Ge3Sn3P5N3 (space group P-6) | PBE (remark: doubtful: the cell and its end members may not have kept one structure) | mixing energy relative to Ge3Sn3N8 and Ge3Sn3P8 in the P-6 structure 259.1 meV atom⁻¹
MgNiO2 (space group R-3m) | HSE06 | computed width of the largest electronic gap close to EF 4.591 eV | computed E_gap (HOMO-LUMO) 4.591 eV | largest on-site spin moment 1.704 μ_B